{"compound": "orthorhombic In6AsSb5", "space_group": "Pmm2, #25", "method": "DFT-PBEsol", "bulk modulus [GPa]": 44}
{"compound": "Sn3S2Se4", "space_group": "P-3m1", "system": "+3% biaxial strain in the (0001) plane", "method": "r2SCAN+rVV10", "average volume per atom [Å³ per atom]": 26.0}
{"compound": "tetragonal Pt4Cr", "space_group": "I4/m, #87", "method": "DFT-r2SCAN", "remark": "not the ground state; without LO-TO splitting", "highest Γ-point phonon frequency [cm⁻¹]": 190}
{"compound": "Sc3Pd2Au", "space_group": "P4/mmm", "method": "r2SCAN+rVV10", "computed band-gap energy [eV]": 0.00}